According to LAK on r²SCAN geometries, a Ga atom (bonded to 4 O at 1.81 to 1.89 Å) in amorphous In-Ga-Zn oxide (In:Ga:Zn = 1:3:2) (defect-free, quenched sample 6) (remark: such values missed their lab check; a learned potential made the glass) has a ⁷¹Ga quadrupole coupling constant (C_Q) of 11.0 MHz.